DFT results

intermetallic W<sub>2</sub>PtNi (Pmmm), +0.5% biaxial strain parallel to (001) by PET-OMat-S (machine-learned potential) => V/N 14.7 Å³ per atom
GeSiN<sub>2</sub>O (Cm), [010] axis strained uniaxially by -1.5% by PBE => V/N 13.1 Å³ per atom
SiGe (P3m1) by HSE06 => calculated min. direct gap 1.257 eV
tin germanide (SnGe<sub>7</sub>) (P3m1) by PBE => V/N 25.4 Å³ per atom
gallium lutetium oxide (GaLu<sub>3</sub>O<sub>6</sub>) (R3) by PBEsol (remark: doubtful) => harmonic average of the effective mass of holes over crystal directions 2.362 m0
tungsten molybdenum nitride (WMo<sub>3</sub>N<sub>4</sub>) (P-6m2) by LDA => V/N 9.7 Å³ per atom
hafnium tantalum niobium selenide (HfTaNbSe<sub>6</sub>) (P3m1) by rev-vdW-DF2 => average DOS within approximately ±0.2 eV of the Fermi level 0.496 states/eV per atom
H<sub>2</sub>Sb<sub>2</sub>HfO<sub>6</sub> (P-3m1), P = 1.5 GPa by HSE06@PBE => calculated bandgap energy 4.82 eV
CaCo4O8 (R-3m), +2% uniaxial strain along [0001] by PBEsol => magnetization M 0.15 Bohr magnetons per atom
LuPtBi (P42/mmc) by PBEsol => density 12.99 g/cm3, average nearest-neighbor distance 2.890 Å
InSbSe3 (R3m), at 8 GPa by PET-MAD-S 1.6 (machine-learned potential) => V/N 22.5 Å³ per atom
Mg<sub>4</sub>Se<sub>3</sub>Te (P3m1) by SevenNet-0 (machine-learned potential) (remark: without LO-TO splitting) => ω<sub>max</sub>(Γ) 288 cm^-1